Calculated properties

With DFT (PBEsol), we obtain for B2Cr (space group No. 166) ((10-10) in-plane biaxial strain of +2.4%, no out-of-plane cell relaxation) a mean density of states in a window of roughly ±0.2 eV centred on E_F of 0.436 states/eV per atom, an energy difference ΔE with respect to the unstrained lattice of 20.21 meV per atom and an average in-plane stress (σ_xx + σ_yy)/2 (tensile > 0) of 16.63 GPa.

With rVV10, we obtain for C14H8N2 (space group No. 4) (remark: doubtful: this method may have relaxed the cell to another structure than the given one) a minimum optical phonon frequency ω_min at the Γ point (imaginary modes negative) of 17.28 cm⁻¹.

With DFT (r2SCAN), we obtain for SiN2O7 (space group P63/m) a crystallographic density D_x of 2.889 g/cm^3, an average nearest-neighbour interatomic distance of 1.402 Å, an a-axis length of 4.308 Å and an average distance from the N site to its 4 nearest neighbors of 1.408 Å.

With DFT (r2SCAN), we obtain for LaAlP2O6 (space group R-3m) (on the lattice of LaAlB2O6) (remark: doubtful) a direction-averaged hole mass m_h (harmonic mean) of 2.096 m₀.